DFT results

| Compound | Symmetry | Functional | Result |
|---|---|---|---|
| triclinic Tl2(HF2)2F | P-1, #2 | r²SCAN | mean Bader charge on thallium atoms 1.16 e; mean Bader charge on hydrogen atoms 0.73 e; mean Bader charge on fluorine atoms -0.76 e |
| monoclinic In2S3 | C2/m, #12 | r2SCAN+rVV10 | mean Bader charge on indium atoms 1.34 e; mean Bader charge on sulfur atoms -0.89 e |
| monoclinic V3NiP4 | Pm, #6 | r²SCAN | mean Bader charge on vanadium atoms 1.17 e; mean Bader charge on nickel atoms 0.20 e; mean Bader charge on phosphorus atoms -0.93 e |
| Ca2Mg6Ge3 | P-62m | r²SCAN | mean Bader charge on calcium atoms 1.40 e; mean Bader charge on magnesium atoms 1.28 e; mean Bader charge on germanium atoms -3.02 e |
| orthorhombic Sr2Ag2Sn3 | Cmcm, #63 | r²SCAN | mean Bader charge on strontium atoms 1.38 e; mean Bader charge on silver atoms -0.40 e; mean Bader charge on tin atoms -0.65 e |
| rhombohedral SrMn4S8 | R-3m, #166 | r²SCAN | mean Bader charge on strontium atoms 1.59 e; mean Bader charge on manganese atoms 1.35 e; mean Bader charge on sulfur atoms -0.87 e |
| tetragonal ErPt2Si2 | P4/nmm, #129 | r²SCAN | mean Bader charge on erbium atoms 1.75 e; mean Bader charge on platinum atoms -1.91 e; mean Bader charge on silicon atoms 1.03 e |
| Nb2Te | C2/m | r²SCAN | mean Bader charge on niobium atoms 0.43 e; mean Bader charge on tellurium atoms -0.86 e |
| orthorhombic Rb2KNaPb4 | Cmcm, #63 | r²SCAN | mean Bader charge on rubidium atoms 0.71 e; mean Bader charge on potassium atoms 0.78 e; mean Bader charge on sodium atoms 0.77 e; mean Bader charge on lead atoms -0.74 e |
| hexagonal PbSe | P63mc, #186 | r2SCAN+rVV10 | mean Bader charge on lead atoms 0.93 e; mean Bader charge on selenium atoms -0.93 e |
| Ca6Co5O15 | C2 | r2SCAN+U | mean Bader charge on calcium atoms 1.62 e; mean Bader charge on cobalt atoms 1.54 e; mean Bader charge on oxygen atoms -1.16 e |
| BaSr8Ca3 | P-31m | r²SCAN | mean Bader charge on barium atoms 0.28 e; mean Bader charge on calcium atoms -0.21 e |
| cubic CaLaPdZn | F-43m, #216 | r²SCAN | mean Bader charge on calcium atoms 1.31 e; mean Bader charge on lanthanum atoms 1.27 e; mean Bader charge on palladium atoms -1.62 e; mean Bader charge on zinc atoms -0.96 e |
| monoclinic Ba4Se2IBr | P2/m, #10 | r2SCAN+rVV10 | mean Bader charge on barium atoms 1.27 e; mean Bader charge on selenium atoms -1.58 e; mean Bader charge on iodine atoms -0.97 e; mean Bader charge on bromine atoms -0.94 e |
| trigonal Cr4V2O9 | P-3c1, #165 | r2SCAN+U | mean Bader charge on chromium atoms 1.86 e; mean Bader charge on vanadium atoms 1.96 e; mean Bader charge on oxygen atoms -1.26 e |
| monoclinic Ga | C2/m, #12 | r²SCAN | mean Bader charge on gallium atoms 0.00 e |
| orthorhombic LaZnGa4 | Cmcm, #63 | r²SCAN | mean Bader charge on lanthanum atoms 1.38 e; mean Bader charge on zinc atoms -0.18 e; mean Bader charge on gallium atoms -0.30 e |
| tetragonal Rh2CdGa | P4/mmm, #123 | r²SCAN | mean Bader charge on rhodium atoms -0.53 e; mean Bader charge on cadmium atoms 0.38 e; mean Bader charge on gallium atoms 0.67 e |
| triclinic C15H14N2OS | P-1, #2 | r2SCAN+rVV10 | mean Bader charge on carbon atoms 0.17 e; mean Bader charge on hydrogen atoms 0.09 e; mean Bader charge on oxygen atoms -1.22 e; mean Bader charge on nitrogen atoms -1.28 e; mean Bader charge on sulfur atoms -0.01 e |
| triclinic Cs2K2Cd3O5 | P-1, #2 | r²SCAN | mean Bader charge on cesium atoms 0.79 e; mean Bader charge on potassium atoms 0.81 e; mean Bader charge on cadmium atoms 1.09 e; mean Bader charge on oxygen atoms -1.29 e |
| trigonal LaGaGe2 | P-3m1, #164 | r²SCAN | mean Bader charge on lanthanum atoms 1.47 e; mean Bader charge on gallium atoms 0.23 e; mean Bader charge on germanium atoms -0.85 e |
| tetragonal MgCu5Ge2 | P4/mmm, #123 | r²SCAN | mean Bader charge on magnesium atoms 1.61 e; mean Bader charge on copper atoms -0.13 e; mean Bader charge on germanium atoms -0.49 e |
| Fe5Pt6Cu | Cmmm | r²SCAN | mean Bader charge on iron atoms 0.83 e; mean Bader charge on platinum atoms -0.74 e; mean Bader charge on copper atoms 0.28 e |
| cubic HfCuZn2 | F-43m, #216 | r²SCAN | mean Bader charge on hafnium atoms 1.43 e; mean Bader charge on copper atoms -0.77 e; mean Bader charge on zinc atoms -0.33 e |